Computed values

Compound	Case	Functional	Remark	Result
hydrogen-passivated Si(100)-2×1 surface with one hydrogen atom on each dimer atom	etch step (*Si)2(*SiH)SiF + HF(g) → (*Si)2SiF2 + *SiH2 (HF breaking the Si-Si dimer bond; doped with P; P in place of a subsurface Si, two bonds from the site), periodic slab with a lateral area of 1.18 nm²	r2SCAN+rVV10	a state is metallic, and so sensitive to the k-mesh	Si-F distance at the transition state (a bond that the reaction forms) 1.99 Å; Si-H distance at the transition state (a bond that the reaction forms) 2.00 Å; fluorine–hydrogen separation in the transition state for the bond that breaks 1.03 Å; scissile Si–Si bond length in the transition-state geometry 2.87 Å; lower limit for the imaginary reaction-coordinate frequency of the activated complex 371 1/cm
a-Si3N4 with 4.3 NH2/nm² and 4.3 NH/nm²	etch step (*N)2SiF2 + HF(g) + H2O(g) → (*N)SiF3 + *NH + H2O(g) (HF breaking the Si-N back bond, with H2O as the proton's relay; once the site has reacted with 1 HF), attack on the 1.73 Å bond of the Si with pre-reaction bonds to F (1.59, 1.61 Å) and N (1.73, 1.75 Å), in a cell of 1.16 nm²	r2SCAN+rVV10	one patch of a glass that a learned potential made; one site of one small amorphous model; the surface is metastable, as it has a lower form	Si-F distance at the transition state (a bond that the reaction forms) 2.48 Å; O-H distance at the transition state (a bond that the reaction forms) 1.04 Å; N-H distance at the transition state (a bond that the reaction forms) 1.08 Å; fluorine–hydrogen separation in the transition state for the bond that breaks 1.39 Å; oxygen–hydrogen separation in the transition state for the bond that breaks 1.73 Å; silicon–nitrogen separation in the transition state for the bond that breaks 1.84 Å
α-cristobalite SiO2(101) with 4.9 single silanols per nm²	etch step (*O)3SiF + PF5(g) → (*O)2SiF2 + *OPF4 (PF5 breaking the Si-O back bond), 1.63 nm² cell	r2SCAN+rVV10	-	Si-F distance at the transition state (a bond that the reaction forms) 1.78 Å; O-P distance at the transition state (a bond that the reaction forms) 1.79 Å; fluorine–phosphorus separation in the transition state for the bond that breaks 1.83 Å; silicon–oxygen separation in the transition state for the bond that breaks 1.91 Å